Calculated properties

Within r2SCAN+rVV10, PbS(100) covered by Cu<sub>2</sub>ZnGeTe<sub>4</sub>(001) is found to have a work of separation of 0.613 J/m² and a shortest distance across of 2.33 Å.

Within r2SCAN+rVV10, CaS(100) covered by Ba<sub>2</sub>MgWO<sub>6</sub>(100) is found to have a work of separation of 1.56 J/m², a shortest distance across of 2.46 Å and an interface dipole of -0.0218 eV.

HoHg(100) covered by MoN(10-10) was studied in r2SCAN+rVV10, where its work of separation equals 3.64 J/m², its shortest distance across equals 2.24 Å and its contact potential equals 0.835 eV.

Within r2SCAN+rVV10 with HSE06 band edges, PbBrF(001)/hexagonal MoTe<sub>2</sub>(0001) is found to have a valence offset (film less substrate) of -2.49 eV and a conduction offset (film less substrate) of -0.439 eV.

Within an optimally tuned hybrid (PBE-based, with a spin-orbit correction), 2H-CuAlO<sub>2</sub> (P6<sub>3</sub>/mmc, #194) is found to have a theoretical excess of the least direct gap over the band gap, by the optimally tuned hybrid of 0.41 eV.

Within r2SCAN+rVV10, F-43m SiGe(110) on R-3m KNdS2(10-11) is found to have a work of separation of 0.855 J/m², a shortest distance across of 2.18 Å and an interface dipole of 2.12 eV.

Within r2SCAN+rVV10, OsP<sub>2</sub>(010) covered by CuGaS<sub>2</sub>(101), coincidence cell 2 is found to have a work of separation of 0.984 J/m², a shortest distance across of 2.12 Å and an interface dipole of -0.159 eV.

Within r2SCAN+rVV10 with HSE06 band edges, AgI(110)/InGaO<sub>3</sub>(10-12) is found to have a valence offset (film less substrate) of 2.70 eV and a conduction offset (film less substrate) of 1.68 eV.

Within r2SCAN, the (118) surface of Ba2Zn3As2O2 (I4/mmm) is found to have a surface energy of 0.7 J/m².

Within r2SCAN+rVV10, a Ni(001) coating on ZnWO<sub>4</sub>(010) (remark: this method failed a lab check: a work of adhesion's change between two substrates) is found to have a work of separation of 1.33 J/m², a work of adhesion (at most twice the metal's surface energy) of 1.33 J/m² and a contact angle of 123 degrees.

C2/m CuAl(001) on Fm-3m ThO2(111) was studied in r2SCAN+rVV10 with HSE06 band edges (remark: this method failed a lab check: a barrier's change between two metals on one substrate), where its electron barrier equals 1.51 eV and its hole barrier equals 4.52 eV.

Within r2SCAN+rVV10 with HSE06 band edges, Ba<sub>3</sub>As<sub>2</sub>O<sub>8</sub>(0001)/AlInAs<sub>2</sub>(100) [zincblende (110)] is found to have a valence offset (film less substrate) of -1.99 eV and a conduction offset (film less substrate) of 2.88 eV.

Within r2SCAN, Li<sub>2</sub>MgGa (F-43m, #216) is found to have a density of 2.62 g/cm³, an energy above competing phases of 6 meV/atom, a cohesive energy of 2.18 eV/atom and a states at Fermi level of 0.28 per eV per atom.

V<sub>2</sub>B<sub>3</sub>(010) covered by Cu(111) was studied in r2SCAN+rVV10, where its work of separation equals 3.68 J/m², its shortest distance across equals 2.38 Å and its contact potential equals 0.838 eV.

MgTe<sub>2</sub>O<sub>5</sub>(001) covered by SrZrN<sub>2</sub>(10-14) was studied in r2SCAN+rVV10, where its work of separation equals 1.40 J/m² and its shortest distance across equals 1.91 Å.

Within r2SCAN, Ti<sub>6</sub>SiC<sub>4</sub> (Cmcm, #63) is found to have a magnetic moment of 0.0 μB per atom.

monolayer HfS<sub>3</sub> stacked on monolayer MgAl<sub>2</sub>Se<sub>4</sub> was studied in r2SCAN+rVV10 with HSE06 band edges, where its electron barrier from the lower sheet into the upper equals -1.36 eV.

Within r2SCAN+rVV10, Pm-3m ThRh3(100) on P63/mmc Ru(10-10) is found to have a work of separation of 5.32 J/m², a shortest distance across of 2.59 Å and a contact potential of -0.0616 eV.

hexagonal BN(0001) covered by RuAl<sub>2</sub>(111), coincidence cell 2 was studied in r2SCAN+rVV10, where its work of separation equals 0.353 J/m², its shortest distance across equals 3.09 Å and its interface dipole equals 0.865 eV.

Within r2SCAN+rVV10, the ZrSe<sub>2</sub> monolayer/Tl(0001) interface is found to have a unrelaxed work of separation of 0.611 J/m², a spacing of 2.95 Å, a work function of the contact of 3.61 eV and a change of vacuum level on adding the sheet of 1.44 eV.

Within r2SCAN+rVV10, monoclinic Al<sub>2</sub>O<sub>3</sub>(100) covered by ZrSi<sub>2</sub>(010) is found to have a shortest distance across of 2.41 Å and an interface dipole of 0.448 eV.

Within r2SCAN+rVV10 with HSE06 band edges, trigonal La<sub>2</sub>O<sub>3</sub>(01-11)/CaIn<sub>2</sub>P<sub>2</sub>(0001), coincidence cell 2 is found to have a valence offset (film less substrate) of -3.16 eV and a conduction offset (film less substrate) of 0.977 eV.

BAs(111)A/WSe<sub>2</sub>(0001), coincidence cell 2 was studied in r2SCAN+rVV10 with HSE06 band edges, where its valence offset (film less substrate) equals 0.555 eV and its conduction offset (film less substrate) equals 0.894 eV.

In experiments on Cu on SiO2, the work of adhesion is 0.474 J/m² (1423 K, liquid metal, no Ti added, contact angle). Within r2SCAN+rVV10, a Cu(111) coating on rutile-structured SiO<sub>2</sub>(100) (remark: this method failed a lab check: a work of adhesion's change between two substrates) is found to have a work of separation of 0.370 J/m², a work of adhesion (at most twice the metal's surface energy) of 0.370 J/m² and a contact angle of 143 degrees.